Calculated properties

r²SCAN + spin-orbit coupling + Boltzmann transport with a constant mean free path run on LaOsGe3 [I4mm], r2SCAN structure (remark: the same calculation in r2SCAN missed its lab check) finished: ordinary low-field Hall coefficient RH for B ∥ a at 295 K (negative for electrons) = 0.915 ×10⁻¹⁰ m³/C, RH (ordinary, B → 0, B ∥ c, T = 295 K, negative if electron-like) = 1.36 ×10⁻¹⁰ m³/C, direction-averaged initial slope dρ_H/dB of the ordinary Hall resistivity at 295 K (negative if electron-like) = 1.06 ×10⁻¹⁰ m³/C
r²SCAN + Boltzmann transport with a constant mean free path run on CsCl-type IrGa, r2SCAN structure (remark: this method missed its lab check; the mean Hall coefficient's sign depends on the scattering that is assumed; the bands' parts of the mean Hall coefficient nearly cancel, so unequal scattering could change even its sign) finished: ordinary RH at 295 K (low-field limit, negative if electron-like) = -1.03 ×10⁻¹⁰ m³/C